First-principles data

[r2SCAN+rVV10] Li3Sc2PuTe6 (space group C2/m): formation enthalpy = -1.35 eV per atom
[r2SCAN] SrLaMg4Pt2 (space group Amm2): imaginary part of the interband dielectric function at 0.5 eV = 84, imaginary part of the interband dielectric function at 0.75 eV = 48, imaginary part of the interband dielectric function at 1 eV = 34, imaginary part of the interband dielectric function at 1.25 eV = 25, imaginary part of the interband dielectric function at 1.5 eV = 19, imaginary part of the interband dielectric function at 2 eV = 16
[r2SCAN+rVV10 shifted to the HSE06 gap] HS2IO8 (space group P21/c, monoclinic): static refractive index n(0) = 1.79, electronic part of the relative permittivity (εel) = 3.22, index of refraction n for 589 nm light = 1.83, long-wavelength birefringence = 0.273, double refraction for 589 nm light = 0.308, Abbe number = 28
[r2SCAN+rVV10] Cs3GaTe3 (space group C2/m, monoclinic): mean Cs Bader volume = 42.4 Å^3, mean Ga Bader volume = 18.1 Å^3, mean Te Bader volume = 56.2 Å^3